Calculated properties

Formula  Space group  Case  Functional  Remark  Result
gas-phase dissociative electron attachment e⁻ + Co(tmeda) → Co⁻ + tmeda  -  tmeda: tetramethylethylenediamine  PBE0-D3(BJ)//ωB97X-D3(BJ)  not checked against measurements; a ground state's spin is unsure  thermochemical threshold energy at 0 K 0.11 eV
amorphous HfO2 with 6.7 OH/nm²  -  reaction Hf(NMe2)4 → HfC8H24N4(H)* (in which the surface's O-H bond parts, with what it took from the surface in brackets; Hf(NMe2)4 = tetrakis(dimethylamido)hafnium) at a full inhibitor layer of 2,2,6,6-tetramethyl-3,5-heptanedione (enol) (bound by Hthd + OH* → C11H19O2* + H2O; 1.7 per nm²), 1.19 nm² cell  optB88-vdW//r2SCAN+rVV10  not checked against measurements; one patch of a glass that a learned potential made  transition-state energy (relative to the separated reactants) 0.73 eV; activation barrier (from the adsorbed state) 1.65 eV; shift of the transition-state energy by the inhibitor (inhibited less uninhibited surface, each at its best site) 3.01 eV; reaction energy (from the separated reactants to the adsorbed products) -0.85 eV
AlN (aluminium nitride)  -  Ga at the Al position neighboring O at the N position (Ga_Al–O_N), charge -1  DFT (r2SCAN)  -  Bader charge of N (mean over 2 atoms 3.4 Å from the defect's centre) -2.41 e; Bader charge of N (one atom 3.5 Å from the defect's centre) -2.40 e; Bader charge of N (one atom 3.6 Å from the defect's centre) -2.40 e; Bader charge of Al (mean over 3 atoms 4.0 Å from the defect's centre) 2.41 e; Bader charge of Al (mean over 2 atoms 4.1 Å from the defect's centre) 2.41 e; Bader charge of Al (one atom 5.1 Å from the defect's centre) 2.41 e
low-density amorphous structure of InGaZnO4 at 5.53 grams per cubic centimetre  -  O atom (bonded to 1 In, 1 Ga and 2 Zn; 2.93 Å from the defect) at interstitial H (charge -1; as a hydroxyl; nearest metals Ga at 2.4 Å, Zn at 2.5 Å, In at 3.1 Å, Ga at 3.4 Å and Zn at 3.6 Å)  DFT (r2SCAN)  not checked against measurements; a learned potential made the glass; metals trap two of the electrons, and in HSE06 such forms are almost never as stable as charge +1; includes a lasting rearrangement of the glass; without the cell's charged background, about 0.2 eV higher per unit of positive charge; with the core hole its sign may differ  initial-state O 1s binding-energy shift (relative to its element's mean in the defect-free film) -0.26 eV; initial-state O 1s binding-energy shift (relative to the same atom without the defect) 0.11 eV
the reaction RuCp2* → Ru(cyclo[CCHCHCHCH])(Cp)* + H* on Al-terminated RuAl(100) precovered with 22.3 Ru per nm²  -  1.61 nm² cell  harmonic transition-state theory on optB88-vdW//rev-vdW-DF2  the same calculation in rev-vdW-DF2 missed its lab check on clean surfaces' barriers; the barrier may be far too high, as the path may not begin at the reactant's lowest pose; the program warned about an electronic state; the search may have missed a lower arrangement of the layer; may be too fast, as any rise to the separated fragments isn't counted  log10 of the reaction probability per collision from the gas (300 °C) 0.0
vacuum-separated ZrO2 (100) slab containing 6 cation planes and constructed from the nonpolar orthorhombic structure (space group Pbcn)  -  indexed on a 5.0 × 5.6 × 5.2 Å cell, with 2 H2O taken up on each face per 29 Å² cell  r2SCAN+rVV10  not checked against measurements; the Pbcn crystal isn't quite a minimum  change from the bulk in the spacing between cation layers 1 and 2 (counted from the surface, mean of both faces) 2.8 %; change from the bulk in the spacing between cation layers 2 and 3 (counted from the surface, mean of both faces) -2.5 %; change from the bulk in the spacing between cation layers 3 and 4 (counted from the surface, mean of both faces) 1.7 %
gaseous TiBr3⁻  -  triplet, anion of: titanium tribromide  PBE0-D3(BJ)//ωB97X-D3(BJ)  the singlet is spin-contaminated, so the true gap is probably about twice this  electronic energy of the singlet relative to the triplet 0.33 eV
gas-phase dissociation SnMe2Et → SnMeEt + CH3  -  -  r2SCAN-D4//ωB97X-D3(BJ)  not checked against measurements  bond dissociation energy at 0 K 1.62 eV
Gd-doped polar orthorhombic ZrO2 (Pca2₁) with Gd on 6.25% of cation sites and charge-compensating vacancies on 1.56% of O sites  -  stress-free, one quasi-random Zr30Gd2O63 cell, single domain, axis 1 the long one and 3 along the polarization as counted from fluorite  DFT (PBEsol)  not checked against measurements  elastic constant C11 344 GPa; elastic constant C22 366 GPa; elastic constant C33 368 GPa; elastic constant C23 131 GPa; elastic constant C13 117 GPa; elastic constant C12 145 GPa
clean W(110) surface  -  tetrakis(ethylmethylamido)hafnium adsorbed on a full inhibitor layer of aniline (bound by aniline → C6H6N* + ½ H2; 2.0 per nm²), less one molecule per cell,, 1.48 nm² cell, gas at 10 Pa  transition-state theory on rev-vdW-DF2//r2SCAN+rVV10  not checked against measurements; with estimated vibrations  log10 of the equilibrium fractional coverage by the intact molecule, ignoring reactions (250 °C) -4.2
amorphous indium gallium zinc oxide with an atomic ratio of In:Ga:Zn = 3:1:1  -  O atom (bonded to 3 In and 1 Zn; to 2 In and 1 Zn without the defect; 4.00 Å from the defect) at an O vacancy holding one H (charge -1; as H on metal; the missing O was bonded to 3 In and 1 Ga; nearest metals Ga at 1.7 Å, In at 2.4 Å, In at 2.6 Å, In at 2.9 Å and In at 3.4 Å)  HSE06 on r2SCAN geometries  such values missed their lab check; a learned potential made the glass; it may ionize in a larger cell; metals trap two of the electrons, and in HSE06 such forms are almost never as stable as charge +1; includes a lasting rearrangement of the glass  quadrupole coupling C_Q of ¹⁷O 2.64 MHz
amorphous indium gallium zinc oxide with an atomic ratio of In:Ga:Zn = 1:2:1  -  H atom (of a hydroxyl; nearest O at 0.971 and 2.24 Å; its O has Ga at 1.90 Å (which has 4 O), Ga at 1.97 Å (5 O)) at interstitial H (charge +1; as a hydroxyl; nearest metals Ga at 2.4 Å, Ga at 2.4 Å, Zn at 2.4 Å, Ga at 2.7 Å and Zn at 2.8 Å)  DFT (r2SCAN)  such values missed their lab check, which had only other elements; a learned potential made the glass  quadrupole coupling C_Q of ²H 0.278 MHz; field-gradient asymmetry η 0.06
Hf0.5Zr0.5O2:Sc (6.25 cat%) in the monoclinic P21/c phase with compensating V_O on 1.56% of sites  -  clamped to the polar phase's (111) plane at -1% biaxial strain, in its own lowest orientation, one quasi-random Hf15Zr15Sc2O63 cell  HSE06 on r2SCAN+rVV10 geometries  not checked against measurements; the monoclinic phase is strongly distorted  calculated band gap (counting any defect levels) 5.34 eV
the reaction SiClCH3* → CH3* + SiCl* on Ru(0001)  -  -  r2SCAN+rVV10//rev-vdW-DF2  the same calculation in rev-vdW-DF2 missed its lab check  activation barrier from the adsorbed reactant 0.68 eV
amorphous In-Ga-Zn oxide (In:Ga:Zn = 5:1:6)  -  In atom (neighbours O at 2.06, 2.06, 2.14, 2.15 and 2.18 Å; nearest metal Zn at 3.18 Å; 2.43 Å from the defect) at interstitial H (charge +1; as a hydroxyl; nearest metals Zn at 2.3 Å, In at 2.4 Å, In at 2.5 Å, Zn at 2.6 Å and In at 3.0 Å)  HSE06 on r2SCAN geometries  such values missed their lab check, which had only other elements; a learned potential made the glass  quadrupole coupling C_Q of ¹¹⁵In 179 MHz; field-gradient asymmetry η 0.64
amorphous Al2O3 on β-Ga2O3(-201)  -  Ga atom (bonded to 3 O at 1.78 to 1.81 Å and 1 F at 1.95 Å; bonded to the added F; 0.5 Å into the β-Ga2O3 from the interface) at an O vacancy with added F (charge +1; 1.1 Å into the β-Ga2O3 from the interface) in a stack  hybrid DFT (HSE06)  one small model of the interface; the glass has partly ordered  intrinsic-atomic-orbital (IAO) charge of Ga (ground state) 1.20 e
the gas-phase dissociative ionization e⁻ + AlMe2(SiCl3) → AlMe2 + SiCl3⁺ + 2 e⁻  -  -  B2GP-PLYP-D3(BJ)//ωB97X-D3(BJ)  not checked against measurements  thermochemical threshold energy at 0 K 11.01 eV
amorphous indium gallium zinc oxide with an atomic ratio of In:Ga:Zn = 3:1:2  -  O atom (bonded to 1 In, 1 Ga and 2 Zn; 3.12 Å from the defect) at an O vacancy holding two H (charge 0; as two H on metals; the missing O was bonded to 1 In, 1 Ga and 2 Zn; nearest metals Zn at 1.9 Å, Ga at 1.9 Å, Zn at 2.2 Å, In at 2.8 Å and Ga at 3.4 Å)  LAK on r2SCAN geometries  such values missed their lab check; a learned potential made the glass  quadrupole coupling C_Q of ¹⁷O -2.63 MHz
CoH(PF3)3 on Co/Si-terminated CoSi(100) with 15.4 preadsorbed Si atoms per nm²  -  1.56 nm² cell  optB88-vdW//rev-vdW-DF2  the same calculation in rev-vdW-DF2 missed its lab check on clean surfaces; the layer is metastable  formation energy (against Co(s), HF(g), PH3(g) and H2(g)) -7.70 eV; change in adsorption energy from the clean surface (positive if weaker) 0.50 eV
surface step CH3CH2CH2C(ads) → CH3CH2CHC(ads) + H(ads) on CsCl-structured RuSi(110) with mixed Ru/Si termination  -  -  harmonic transition-state theory on RPBE//rev-vdW-DF2  -  log10 of the forward rate constant in s⁻¹ (200 °C) 8.2; log10 of the forward rate constant in s⁻¹ (300 °C) 9.0; log10 of the forward rate constant in s⁻¹ (400 °C) 9.5; log10 of the backward rate constant in s⁻¹ (300 °C, per site at unit coverages) 9.6
bare Ge(111), with adatoms and rest atoms (2×2)  -  recoil ejection of Ge from the surface, kick along the outward normal to the Ge atom, which has 3 Ge-Ge bonds to the surface and lies 0.73 Å below the highest atom, 1.66 nm² cell at 0 K, one trajectory after a recoil of 6.187 eV  r2SCAN molecular dynamics  -  kinetic energy of the Ge along the normal (at 14.36 fs) 5.27 eV; kinetic energy of the Ge along the normal (at 27.13 fs) 3.80 eV; kinetic energy of the Ge along the normal (at 46.28 fs) 2.13 eV; kinetic energy of the Ge along the normal (at 72.24 fs) 1.14 eV; kinetic energy of the Ge along the normal (at 106.53 fs) 0.67 eV; kinetic energy of the Ge along the normal (at 142.53 fs) 0.48 eV
amorphous SiO2 with 4.1 OH/nm²  -  reaction [C5H9O2]* + MoCl5 → Cl* + [C5H9O2]MoCl4 at a full inhibitor layer of pivalic acid (bound by tBuCOOH + OH* → C5H9O2* + H2O; 2.8 per nm²), 1.45 nm² cell, gas at 10 Pa  transition-state theory on HSE06-D3(BJ)//r2SCAN+rVV10  not checked against measurements; an unconfirmed saddle; one patch of a glass that a learned potential made; the slab has a lower form; with estimated vibrations  log10 of the net rate per site in s⁻¹, ignoring competing reactions (250 °C) -2.3; log10 of the net rate per site in s⁻¹, ignoring competing reactions (400 °C) -1.9; log10 of the net rate per site in s⁻¹, ignoring competing reactions (550 °C) -1.6
MoCl5(ads) on Si-terminated MoSi2(112), tetragonal phase  -  -  detailed balance with unit sticking on r2SCAN+rVV10//rev-vdW-DF2  the same calculation in rev-vdW-DF2 missed its lab check on binding energies; some starts fell apart, so it may be short-lived  log10 of the desorption rate constant in s⁻¹ (200 °C) -20.7; log10 of the desorption rate constant in s⁻¹ (300 °C) -13.9; log10 of the desorption rate constant in s⁻¹ (400 °C) -9.2
S substituted for Si at the Σ3 (112)[1-10] STGB in cubic fluorite-type CoSi2  -  one solute atom per 1.04 nm²  RPBE  not checked against measurements; the fracture surfaces are metastable  Rice-Wang change in the work of separation per solute atom (negative if embrittling) (solute left where the cleavage finds it) -1.35 eV
ZrN (zirconium(III) nitride)  Fm-3m, #225  freestanding 1.83-nm-thick (100)-oriented thin film, 8 atomic layers  PBEsol on rescaled r2SCAN geometries  -  density of states at the Fermi level 0.307 states/(eV atom)
gas-phase reaction GaMe3 + H2O → GaMe2(OH) + CH4  -  -  PBE0-D3(BJ)  not checked against measurements; the barrier from the reactants' complex may be much higher  activation enthalpy at 298 K (one step, from separated reactants) 37.8 kJ/mol; activation entropy at 298 K and 1 bar (one step, from separated reactants) -147 J/(mol K)
intermediate in the aqueous cleavage of the Zn-O bond of Zn(OH)(H2O)2-OZn(OH)(H2O)2 (a cluster model of an oxide of In, Ga, Zn or Sn, such as IGZO or ITO) by F⁻  -  3 further explicit waters, etchant at 1 mol/L, a path on which the metal first binds the new group; at this point: with the bond whole and a new group other than water on the metal  ωB97M-V/SMD//B3LYP-D4  -  Zn-O Wiberg bond order (bond to the leaving group) 0.16; intrinsic atomic orbital charge on the central Zn 1.55 e; intrinsic atomic orbital charge on the leaving O -1.11 e; Zn-F Wiberg bond order (new bond) 0.17
the reaction cyclo[CH2CH2CH2CH2CHCH]* → cyclo[CH2CH2CH2CHCHCH]* + H* on Al-terminated γ-TiAl(110)  -  -  optB88-vdW//rev-vdW-DF2  not checked against measurements  reaction energy (each species adsorbed separately) -0.14 eV
NH2- and NH-covered beta-phase Si3N4(0001) (6.0 and 6.0 per nm², respectively)  -  surface N atom (bonded to 2 H and Si, and to Al of the adsorbate; donating 2 H bonds to N; 0.1 Å below the adsorbate-free surface's top heavy atom) beside intact adsorbed AlCl3, coverage 0.67 per nm²  r2SCAN+rVV10  -  shortest bond length N-H 1.03 Å; longest bond length N-H 1.04 Å; bond length N-Si 1.80 Å; bond length N-Al (to the adsorbate) 1.92 Å; shortest hydrogen-bond length from H to its acceptor (donated to N) 1.83 Å
ordered Hf0.5Zr0.5O2  Pc, #7  Fe at the Hf position (Fe_Hf), polar orthorhombic phase, Hf and Zr in alternate (001) planes, charge 0, spin 3, about C1 symmetry, nucleus: O with 1 Fe at 2.09 Å, 1 Hf at 2.31 Å and 1 Zr at 2.32 Å, 2.09 Å from the atom with the most spin  hybrid DFT (HSE06)  a lower, rearranged state exists  isotropic ¹⁷O hyperfine coupling a -15.4 MHz; axial ¹⁷O hyperfine coupling b (A∥ = a + 2b) -19.5 MHz; quadrupole coupling eQVzz/h of ¹⁷O -13.4 MHz; field-gradient asymmetry η 0.17; net spin on the atom (in its Voronoi cell) 0.900 electrons; net s spin on the atom (in its PAW sphere) 0.017 electrons
gaseous Zr(C5Me5)(BH4)3  -  from the crystal with space group P-1, 2 formula units per primitive cell  rev-vdW-DF2  -  dipole moment 5.56 D; mean Zr-C bond length 2.527 Å; mean Zr-B bond length 2.357 Å
the reaction CH3C(CH2)NCCH2* → CH3C(CH2)N* + CH2C* on Si-terminated NiSi2(111)  -  -  harmonic transition-state theory on r2SCAN+rVV10//rev-vdW-DF2  the same calculation in rev-vdW-DF2 missed its lab check on barriers  log10 of the forward rate constant in s⁻¹ (200 °C) 0.8; log10 of the forward rate constant in s⁻¹ (300 °C) 2.9; log10 of the forward rate constant in s⁻¹ (400 °C) 4.4; log10 of the backward rate constant in s⁻¹ (300 °C, per site at unit coverages) 5.6; log10 of the reaction probability per collision from the gas (300 °C) 0.0